Compound; System; Theory; Remark; Average ICOHP of the Cl-Ti bonds for added Cl coordinated to 1 Ti [eV]; Mean Cl-Ti bond order (ICOBI) for added Cl bonded to 1 Ti
TiO₂(101) (anatase, initially bare) after HCl adsorption to a surface coverage of 0.9 per square nanometer; surface area of 1.16 nm² per cell; r²SCAN+rVV10; from a provisional projection; -4.01; 0.81